Calculated properties

| formula | system | functional | remark | result |
|---|---|---|---|---|
| gaseous Ga(SiMe3)Cl | name: chloro(trimethylsilyl)gallium | ωB97M-V//ωB97X-D3(BJ) | not checked against measurements | adiabatic electron affinity 1.76 eV |
| gaseous SnCl(SMe2) | name: chloro(dimethyl sulfide)tin | ωB97M-V//ωB97X-D3(BJ) | not checked against measurements | adiabatic EA with the anion optimized to a complex of weakly interacting fragments 0.91 eV |